Simulation summary

Compound	Method	Remark	Activation barrier from the adsorbed reactant [eV]
*CHOH → *COH + *H on CoSi2(111) (Si-terminated)	r2SCAN+rVV10//rev-vdW-DF2	the same calculation in rev-vdW-DF2 missed its lab check	1.16
elementary step Mo(NH3)Cl3* → Mo(NH2)Cl3* + H* on β-Mo2N(001) (Mo/N termination)	optB88-vdW//rev-vdW-DF2	the same calculation in rev-vdW-DF2 missed its lab check	0.94
reaction Ni(CH2CHCH)(Cp)* → Ni(Cp)* + CH2CHCH* on Ni(111)	rev-vdW-DF2	this method missed its lab check	0.21
reaction RuO(Cp)* → RuO* + (Cp)* on Ru(10-15)	optB88-vdW//rev-vdW-DF2	the same calculation in rev-vdW-DF2 missed its lab check; the barrier may be too low, as DFT didn't follow the whole path	0.28